With r²SCAN, we obtain for orthorhombic SrCu3O4 (Cmmm, no. 65) (uniaxial strain ε = -1.5% along [010]) a lattice parameter along the a axis of 5.499 Å, a length of lattice vector b of 10.75 Å, a unit-cell edge length c of 3.572 Å, a theoretical density of 5.381 g/cm³, a mean NN distance of 2.007 Å and a shortest bond length from Sr to its first coordination sphere of 2.634 Å.
With HSE, we obtain for Cs2MgI3Cl (Immm) a CBM effective mass of 0.41 m0.
With r²SCAN, we obtain for orthorhombic Ca3ZnO4 (Cmmm, no. 65) (uniaxial strain ε = -2.4% along [001]) a lattice parameter along the a axis of 6.573 Å, a length of lattice vector b of 9.532 Å, a unit-cell edge length c of 3.224 Å, a theoretical density of 4.103 g/cm³, a mean NN distance of 2.270 Å and a shortest bond length from Zn to its first coordination sphere of 2.207 Å.
With DFT-LDA, we obtain for orthorhombic ordered Mg0.5Zn0.5O (Pmn2_1, no. 31) (-0.8% (001) biaxial strain) a calculated bandgap of 1.8 eV. In the lab, Mg0.5Zn0.5O (alloy) shows a band gap of 4.5 eV (film).
With GGA-PBEsol, we obtain for TiNbMn2 (P4/mmm) a V/N of 13 Å³/atom.
With rVV10, we obtain for tetragonal VAsO5 (P4/nmm, no. 129) (lattice fixed to that of VPO5) a calculated smallest direct gap of 1.967 eV.
Calculations on rhombohedral NaLuBi2O6 (R3, no. 146) with HISS yield a calculated bandgap of 2.1 eV.
With GGA-PBEsol, we obtain for Ga4AsPSb2 (I-4) (+0.5% uniaxial strain along [100]) (remark: without LO-TO splitting) a top zone-centre optical mode of 339 1/cm.
Calculations on Ta2B (R3m) (on the lattice of Zr2B) with MS-B86bl yield a N(E) within ~0.2 eV of EF of 0.899 states/eV per atom.
Calculations on monoclinic Ba2Ag5BiSe3S3 (Cm, no. 8) with r2SCAN+D3(BJ)-ATM yield a calculated bandgap of 1.3 eV.
With r²SCAN, we obtain for VCr2 (I4/mmm) a lowest ω_opt(Γ) (< 0 if imaginary) of 252.6 1/cm.
With GGA-PBEsol, we obtain for hexagonal Na2AgCuTe2 (P-6m2, no. 187) a calculated smallest direct gap of 0.248 eV.
Calculations on BaAgP (P63/mmc) with GGA-PBEsol yield a Hill shear modulus of 36.10 GPa, an aggregate Young's modulus Y (VRH) of 90.01 GPa, a C11 of 125.6 GPa, a C12 of 38.41 GPa, a C13 of 35.01 GPa and a C33 of 78.66 GPa.
With r2SCAN+D3(BJ), we obtain for trigonal InSiS3 (P-31m, no. 162) (-0.5% (0001) biaxial strain) a V/N of 22 Å³/atom.
With r²SCAN, we obtain for HfCr5Ga2 (P-4m2) an E_f of 0.2 eV atom⁻¹.
With GGA-PBEsol, we obtain for tetragonal ordered Mg0.8Zn0.2S0.8Te0.2 (I-4, no. 82) (remark: without LO-TO splitting) a top zone-centre optical mode of 342 1/cm.